Cs2CuBr2Cl2 in I4/mmm by r2SCAN+rVV10 -> volume 31.4 Å³/atom